Simulation summary

Task: estimate the SG4 result for the (100) surface of Sc2ZnAl2 (space group P4/mbm) (13.1 Å film) (remark: doubtful: it includes the strain energy of another functional's geometry).
Answer: surface energy 1.67 J/m^2

Q: What does LDA give for an arsenic atom occupying a germanium lattice site (4-fold site) in Sr$_2$Ir$_4$InGe$_3$ (space group C222) (substitution level 1/9) (remark: doubtful: it includes the strain energy of another functional's geometry)?
A: The ΔE$_{sub}$ is 0.17 eV.

Task: estimate the r²SCAN result for Ge6SSeTe4 (space group P1).
Answer: lattice parameter a 4.086 Å, lattice constant b 7.021 Å and unit cell dimension c 11.72 Å

Task: estimate the r²SCAN result for a hafnium atom occupying a titanium lattice site in ZrTiGe (space group I4/mmm) (substitution level 1/10).
Answer: electronic DOS in a window of about ±0.4 eV centered on the Fermi energy 0.905 states/eV per atom

Task: estimate the GGA-PBEsol result for a (10$\bar{1}$0)-oriented surface of Ca$_3$RhIn$_3$Ge$_2$ (space group P$\bar{6}$2m) (slab thickness = 6.3 Å).
Answer: surface energy 1.02 J/m^2

Q: What does r²SCAN give for PbSn4S5 (space group I4)?
A: The atomic volume is 25.4 Å³ per atom.

Q: What does LDA (VWN) give for a sheet of W2ReS5Se (space group Cm) (1 layer)?
A: The electronic DOS in a window of about ±0.2 eV centered on the Fermi energy is 0.491 states/eV per atom.

Q: What does r²SCAN give for a (11$\bar{2}$0)-oriented surface of BaGa (space group P6$_3$/mmc) (slab thickness = 11.2 Å)?
A: The computed energy band gap is 0.00 eV.

Q: What does r2SCAN+D3(BJ) give for Ba$_3$SiS$_2$O$_3$ (space group R3m) (remark: doubtful)?
A: The CBM effective mass is 1.20 m₀.

Task: estimate the PBEsol+SOC result for a nickel atom occupying an iron lattice site (12-fold site) in Fe$_5$GaP (space group P4/mmm) (substitution level 1/20).
Answer: electronic DOS in a window of about ±0.4 eV centered on the Fermi energy 0.860 states/eV per atom, total spin moment per cell 38.37 μ_B, maximum local spin moment 2.339 μ_B and highest atom-resolved orbital moment m$_L$ in absolute value 0.071 μ_B

Task: estimate the r²SCAN result for a (10$\bar{1}$1)-oriented surface of AuAg$_4$ (space group R$\bar{3}$m) (slab thickness = 7.4 Å).
Answer: ⟨d$_{NN}$⟩ 2.829 Å, distance between the top and bottom atomic planes of the slab 6.557 Å and minimum interatomic distance 2.814 Å

Q: What does TPSS give for Bi2Se3O10 (space group C2/c) (remark: doubtful: it includes the strain energy of another functional's geometry)?
A: The heat of formation is -0.92 eV atom⁻¹.

Task: estimate the GGA-PBEsol result for the (010) surface of MnPt3Cu (space group Cmcm) (9.2 Å film) (remark: not the ground state).
Answer: WF 5.55 eV

Q: What does SevenNet-0 (machine-learned potential) give for Ba$_3$O (space group Cmme) (remark: doubtful: it relaxed to a cell whose proportions differ from the given one's by over 8%)?
A: The lowest zone-center optical phonon frequency (negative if imaginary) is 26.27 cm^-1.

Task: estimate the MS0 result for NbCoAl (space group Pnma) (remark: doubtful: it includes the strain energy of another functional's geometry).
Answer: heat of formation -0.36 eV atom⁻¹

Q: What does HSE03+SOC give for a (11$\bar{2}$0)-oriented surface of BaMgAgGa (space group R3m) (slab thickness = 4.7 Å) (remark: doubtful: it includes the strain energy of another functional's geometry)?
A: The surface energy is 0.60 J/m^2.

Q: What does r²SCAN give for a gallium atom occupying a silicon lattice site (6-fold site) in SrAu$_3$Si$_2$ (space group P$\bar{1}$) (substitution level 1/8)?
A: The ΔE$_{sub}$ is -0.39 eV.

Task: estimate the GGA-PBEsol result for a (11$\bar{2}$0)-oriented surface of EuPdP (space group P6$_3$/mmc) (slab thickness = 6.2 Å) (remark: doubtful).
Answer: electronic DOS in a window of about ±0.2 eV centered on the Fermi energy 2.119 states/eV per atom

Q: What does r2SCAN+SOC give for Hf substituting for Ti in Ti2WAl (space group Fm-3m) (1 in 16)?
A: The electronic DOS in a window of about ±0.4 eV centered on the Fermi energy is 0.601 states/eV per atom.

Q: What does vdW-DF-cx give for a neutral indium-on-iridium antisite defect in Mg$_2$IrInO$_6$ (space group R3) (cell size N$_{atoms}$ = 40) (remark: not the ground state)?
A: The total spin moment per cell is 8.002 μ_B and the maximum local spin moment is 1.336 μ_B.

Q: What does r²SCAN give for a (110)-oriented surface of B1 PuTe (slab thickness = 8.7 Å) (remark: doubtful: it includes the strain energy of another functional's geometry)?
A: The surface energy is 0.48 J/m^2.

Q: What does r²SCAN give for Ti$_2$CrCN$_2$ (space group Immm)?
A: The lattice parameter a is 2.995 Å, the lattice constant b is 4.219 Å and the unit cell dimension c is 8.990 Å.

Q: What does r2SCAN+D3(BJ) give for a nitrogen atom occupying an oxygen lattice site (site 3 of 3) in BeV$_2$O$_6$ (space group C2) (doped with 8.33% nitrogen)?
A: The total spin moment per cell is 1 μ_B and the maximum local spin moment is 0.672 μ_B.

Q: What does r²SCAN give for Ag$_2$Pd$_4$Al (space group P1)?
A: The electronic DOS in a window of about ±0.4 eV centered on the Fermi energy is 0.397 states/eV per atom and the enthalpy of mixing ΔH$_{mix}$ from the R$\bar{3}$ end members Ag$_6$Al and Pd$_6$Al is -52.73 meV/atom.

Task: estimate the r²SCAN result for a barium atom occupying a strontium lattice site (4-fold site) in Sr$_3$Mg$_2$ (space group P4/mbm) (substitution level 1/18).
Answer: electronic DOS in a window of about ±0.4 eV centered on the Fermi energy 0.970 states/eV per atom

Task: estimate the r²SCAN result for Y$_2$RhNiAl (space group Imm2).
Answer: atomic volume 19.4 Å³ per atom

Task: estimate the GGA-PBEsol result for a (100)-oriented surface of CaBe2Ge2-type SrPd$_2$Sb$_2$ (slab thickness = 9.3 Å).
Answer: surface energy 0.77 J/m^2

Q: What does GGA-PBEsol give for a neutral Au interstitial in SrAuF4 (space group I4/mcm) (24-atom cell)?
A: The electronic DOS in a window of about ±0.4 eV centered on the Fermi energy is 0.290 states/eV per atom.

Q: What does LDA give for a (100)-oriented surface of MgSeO$_4$ (space group I$\bar{4}$) (slab thickness = 10.8 Å)?
A: The ionisation energy is 8.75 eV.

Task: estimate the GGA-PBEsol result for Sr4IrRuO8 (space group Cmmm) (remark: doubtful: the cell and its end members may not have kept one structure).
Answer: enthalpy of mixing ΔH$_{mix}$ from the I4/mmm end members Sr$_2$RuO$_4$ and Sr$_2$IrO$_4$ -2.449 meV/atom

Q: What does GGA-PBEsol give for B$_4$PAsSb$_2$ (space group R3m)?
A: The compression modulus is 124 GPa.

Q: What does HSE give for Co2ZrSi2 (space group I4/mmm)?
A: The computed energy band gap is 0.00 eV.